compound  symmetry  theory  wavenumber of the most intense infrared band [cm⁻¹]  infrared intensity IIR of the strongest IR-active phonon [km/mol]  total intensity of the IR-active modes [km/mol]  ωLO,max [cm⁻¹]
pyrochlore Mn2In2O7  -  r²SCAN+U and HSE06  468  6466  11752  734
cubic Y3Au3Sb4  I-43d, #220  r2SCAN meta-GGA  135  914  1541  169
rhombohedral BaZrO3 (barium zirconate)  R-3c, #167  r2SCAN meta-GGA  198  2196  6862  691
La3WO7  P21/m  r²SCAN+U and HSE06  238  1775  12775  695
rhombohedral Sr2NH (strontium nitride hydride)  R-3m, #166  r2SCAN meta-GGA  253  2851  6772  843
triclinic Ag7AlF12  P-1, #2  r²SCAN and HSE06  545  936  5656  598
triclinic K2ZnSb(SH)S3  P-1, #2  r2SCAN meta-GGA  305  412  1862  2651
hexagonal BaSb  P-6m2, #187  r²SCAN+rVV10 and r²SCAN  123  118  216  145
BaCaGeO4  P21/m  r2SCAN meta-GGA  706  564  3812  832
Cr2VSe4  C2/m  r²SCAN and HSE06  259  359  1044  296
monoclinic SiSe2 (silicon diselenide)  P21/c, #14  r²SCAN+rVV10 and r²SCAN  380  354  795  486
monoclinic Al3AsSe3  Cm, #8  r²SCAN+rVV10 and r²SCAN  316  433  2388  449